| Crystal | Case | Functional | Remark | Result |
|---|---|---|---|---|
| Cl-covered Si(110) | reaction SiH2(g) + Cl* → SiH2Cl* (insertion in a surface bond) at a surface Si atom, 1.25 nm² cell | transition-state theory on HSE06-D3(BJ)//r²SCAN+rVV10 | not checked against measurements; a structure isn't fully relaxed; includes the strain of a crowded layer | lg(r/s⁻¹) per free surface site, gas → TS, 1 Torr, 400 °C 2.1; lg(r/s⁻¹) per free surface site, gas → TS, 1 Torr, 600 °C 2.1; lg(r/s⁻¹) per free surface site, gas → TS, 1 Torr, 800 °C 2.1; lg(r/s⁻¹) per free surface site, gas → TS, 1 Torr, 1000 °C 2.2 |
| fluorinated monoclinic ZrO2(-111), with 18.0 F per nm² | ligand transfer F* + TiCl4 → Cl* + TiFCl3, which hands Cl to a top Zr atom (originally bonded to 5 F and 3 O), 1.33 nm² cell | transition-state theory on RPBE//r²SCAN+rVV10 | r2SCAN+rVV10 missed its lab check on barriers; a higher saddle may lie on the way; a lower path may exist; the products lie above the transition state; the starting site has a lower form; the surface is metastable, as it has a lower form | log10 of the pseudo-first-order rate constant in s⁻¹ per free site, from the gas at 1 Torr and 150 °C -17.8; log10 of the pseudo-first-order rate constant in s⁻¹ per free site, from the gas at 1 Torr and 250 °C -14.3; log10 of the pseudo-first-order rate constant in s⁻¹ per free site, from the gas at 1 Torr and 350 °C -12.0 |
| Si(001)-(2×1):H | reaction Ge2H6(g) + H* → GeH3* + GeH4(g) (exchange with a surface group; the molecule's Ge atom gives one of its own H atoms to the leaving group, and takes the surface's) at a surface Ge atom next to Si, lateral cell area of 2.36 nm² | transition-state theory on r²SCAN+rVV10 | not checked against measurements | lg(r/s⁻¹) per free surface site, gas → TS, 1 Torr, 400 °C -6.6; lg(r/s⁻¹) per free surface site, gas → TS, 1 Torr, 600 °C -4.3; lg(r/s⁻¹) per free surface site, gas → TS, 1 Torr, 800 °C -2.8; lg(r/s⁻¹) per free surface site, gas → TS, 1 Torr, 1000 °C -1.7; common logarithm of the rate constant in s⁻¹ for the adsorbed reactant to cross the barrier at 400 °C 2.1; common logarithm of the rate constant in s⁻¹ for the adsorbed reactant to cross the barrier at 600 °C 4.8 |
| SiO2(101) surface (α-cristobalite) bearing 4.9 OH/nm² as single silanols | reaction O-Ru(C5H5)* + H2O → O-Ru(OH)* + CpH (co-reactant's ligand exchange; following O-H* + RuCp2 → O-Ru(C5H5)* + CpH; the grafted Ru is bonded to one O and one OH of the surface), lateral cell area of 1.63 nm² | transition-state theory on HSE06-D3(BJ)//r²SCAN+rVV10 | r2SCAN+rVV10 missed its lab check on barriers; a lower path may exist; a spin crossing wasn't calculated; the products lie above the transition state | lg(r/s⁻¹) per free surface site, gas → TS, 1 Torr, 200 °C -5.2; lg(r/s⁻¹) per free surface site, gas → TS, 1 Torr, 300 °C -4.1; lg(r/s⁻¹) per free surface site, gas → TS, 1 Torr, 400 °C -3.3; common logarithm of the rate constant in s⁻¹ for the adsorbed reactant to cross the barrier at 100 °C -7.7; common logarithm of the rate constant in s⁻¹ for the adsorbed reactant to cross the barrier at 200 °C -3.6; common logarithm of the rate constant in s⁻¹ for the adsorbed reactant to cross the barrier at 300 °C -0.9 |
| F-covered monoclinic HfO2(-111), 18.3 F atoms/nm² | ligand transfer F* + HI → I* + HF, which hands I to a top Hf atom (originally bonded to 5 F and 3 O), A = 1.31 nm² per surface cell | transition-state theory on ωB97M-V//r²SCAN+rVV10 | r2SCAN+rVV10 missed its lab check on barriers; a lower path may exist; the starting site has a lower form; the surface is metastable, as it has a lower form | log10 of the pseudo-first-order rate constant in s⁻¹ per free site, from the gas at 1 Torr and 150 °C -5.7; log10 of the pseudo-first-order rate constant in s⁻¹ per free site, from the gas at 1 Torr and 250 °C -4.1; log10 of the pseudo-first-order rate constant in s⁻¹ per free site, from the gas at 1 Torr and 350 °C -3.0; lg(k/s⁻¹) at 150 °C, reactant already adsorbed -0.2; lg(k/s⁻¹) at 250 °C, reactant already adsorbed 2.2; lg(k/s⁻¹) at 350 °C, reactant already adsorbed 3.8 |
| Si(001)-2×1 with H background coverage around the reaction site and one P atom just beneath that site | reaction SiH2Cl2(g) → SiH2Cl* + Cl* (dissociative adsorption) at the two atoms of one dimer (bare Si and bare Si), lateral cell area of 2.36 nm² | transition-state theory on HSE06-D3(BJ)//r²SCAN+rVV10 | r2SCAN+rVV10 missed its lab check on barriers; a lower path may exist; its electronic state is in doubt | lg(r/s⁻¹) per free surface site, gas → TS, 1 Torr, 400 °C 2.7; lg(r/s⁻¹) per free surface site, gas → TS, 1 Torr, 600 °C 2.5; lg(r/s⁻¹) per free surface site, gas → TS, 1 Torr, 800 °C 2.4; lg(r/s⁻¹) per free surface site, gas → TS, 1 Torr, 1000 °C 2.3; common logarithm of the rate constant in s⁻¹ for the adsorbed reactant to cross the barrier at 400 °C 10.3; common logarithm of the rate constant in s⁻¹ for the adsorbed reactant to cross the barrier at 600 °C 10.6 |
| β-phase Si3N4(0001) with mixed surface termination, 6.0 NH2 plus 6.0 NH per nm² | etch step (*N)SiF3 + H2O(g) → *NH + SiF3(OH)(g) (H2O breaking the last Si-N back bond; once the site has reacted with 2 HF; the site also has a dative bond), A = 1.50 nm² per surface cell | transition-state theory on r²SCAN+rVV10 | this method missed its lab check on barriers; the reference surface relaxed to a lower form | log10 of the pseudo-first-order rate constant in s⁻¹ per free site, from the gas at 1 Torr and 25 °C -7.3; log10 of the pseudo-first-order rate constant in s⁻¹ per free site, from the gas at 1 Torr and 250 °C -3.6; log10 of the pseudo-first-order rate constant in s⁻¹ per free site, from the gas at 1 Torr and 600 °C -1.6; lg(k/s⁻¹) at 25 °C, reactant already adsorbed -5.7; lg(k/s⁻¹) at 250 °C, reactant already adsorbed 1.7; lg(k/s⁻¹) at 600 °C, reactant already adsorbed 5.7 |
| clean GaN(11-20) surface | reaction H2O(g) → OH* + H* (dissociative adsorption; OH goes to the Ga atom and H to the N atom) at two bonded surface atoms (bare Ga and bare N), lateral cell area of 1.14 nm² | transition-state theory on RPBE//r²SCAN+rVV10 | r2SCAN+rVV10 missed its lab check on barriers | lg(r/s⁻¹) per free surface site, gas → TS, 1 Torr, 700 °C 1.8; lg(r/s⁻¹) per free surface site, gas → TS, 1 Torr, 900 °C 2.0; lg(r/s⁻¹) per free surface site, gas → TS, 1 Torr, 1100 °C 2.1; common logarithm of the rate constant in s⁻¹ for the adsorbed reactant to cross the barrier at 700 °C 8.6; common logarithm of the rate constant in s⁻¹ for the adsorbed reactant to cross the barrier at 900 °C 9.4; common logarithm of the rate constant in s⁻¹ for the adsorbed reactant to cross the barrier at 1100 °C 10.0 |
| Ge(100)-(2×1), with one H on each dimer atom | etch step (*Ge)2(*GeH)GeF + HF(g) → (*Ge)(*GeH)GeF2 + *GeH (HF breaking the Ge-Ge back bond), 1.28 nm² cell | transition-state theory on HSE06-D3(BJ)//r²SCAN+rVV10 with a ωB97M-V cluster correction | r2SCAN+rVV10 missed its lab check on barriers | common logarithm of the rate in s⁻¹ per empty site for crossing the barrier from the gas at 1 Torr and 25 °C -20.0; common logarithm of the rate in s⁻¹ per empty site for crossing the barrier from the gas at 1 Torr and 250 °C -10.2; common logarithm of the rate in s⁻¹ per empty site for crossing the barrier from the gas at 1 Torr and 600 °C -4.9; log10 of the rate constant in s⁻¹ for passage from the adsorbed state through the TS at 25 °C -18.2; log10 of the rate constant in s⁻¹ for passage from the adsorbed state through the TS at 250 °C -5.1; log10 of the rate constant in s⁻¹ for passage from the adsorbed state through the TS at 600 °C 1.8 |
| OH-terminated amorphous InGaZnO4 (6.9 OH/nm²) | reaction O-TiCl3* + H2O → O-TiCl2(OH)* + HCl (co-reactant's ligand exchange; following O-H* + TiCl4 → O-TiCl3* + HCl; the grafted Ti is bonded to one O and one OH of the surface), lateral cell area of 1.16 nm² | transition-state theory on ωB97M-V//r²SCAN+rVV10 | r2SCAN+rVV10 missed its lab check on barriers; one patch of a glass that a learned potential made; the products lie above the transition state | lg(r/s⁻¹) per free surface site, gas → TS, 1 Torr, 100 °C 3.4; lg(r/s⁻¹) per free surface site, gas → TS, 1 Torr, 200 °C 3.1; lg(r/s⁻¹) per free surface site, gas → TS, 1 Torr, 300 °C 2.9; lg(r/s⁻¹) per free surface site, gas → TS, 1 Torr, 400 °C 2.8; common logarithm of the rate constant in s⁻¹ for the adsorbed reactant to cross the barrier at 100 °C 4.3; common logarithm of the rate constant in s⁻¹ for the adsorbed reactant to cross the barrier at 200 °C 6.2 |
| bare (111) surface of cubic bixbyite In2O3 | etch step CH3F(g) → CH3 (on 1 O) + F (on 2 In) (CH3F breaking its C-F bond), 1.78 nm² slab model | transition-state theory on rev-vdW-DF2//r²SCAN+rVV10 | not checked against measurements | common logarithm of the rate in s⁻¹ per empty site for crossing the barrier from the gas at 1 Torr and 25 °C -14.1; common logarithm of the rate in s⁻¹ per empty site for crossing the barrier from the gas at 1 Torr and 250 °C -6.6; common logarithm of the rate in s⁻¹ per empty site for crossing the barrier from the gas at 1 Torr and 600 °C -2.4; log10 of the rate constant in s⁻¹ for passage from the adsorbed state through the TS at 25 °C -12.9; log10 of the rate constant in s⁻¹ for passage from the adsorbed state through the TS at 250 °C -1.9; log10 of the rate constant in s⁻¹ for passage from the adsorbed state through the TS at 600 °C 4.1 |
| mixed-dimer (2×4) reconstruction of clean InP(001) | reaction Sb(CH3)3(g) → Sb(CH3)2* + CH3* (dissociative adsorption; Sb(CH3)2 goes to the In atom and CH3 to the P atom) at the two atoms of one dimer (bare In and bare P), lateral cell area of 2.77 nm² | transition-state theory on HSE06-D3(BJ)//r²SCAN+rVV10 | r2SCAN+rVV10 missed its lab check on barriers | lg(r/s⁻¹) per free surface site, gas → TS, 1 Torr, 400 °C -11.0; lg(r/s⁻¹) per free surface site, gas → TS, 1 Torr, 550 °C -8.6; lg(r/s⁻¹) per free surface site, gas → TS, 1 Torr, 700 °C -7.0; common logarithm of the rate constant in s⁻¹ for the adsorbed reactant to cross the barrier at 400 °C -6.4; common logarithm of the rate constant in s⁻¹ for the adsorbed reactant to cross the barrier at 550 °C -2.9; common logarithm of the rate constant in s⁻¹ for the adsorbed reactant to cross the barrier at 700 °C -0.4 |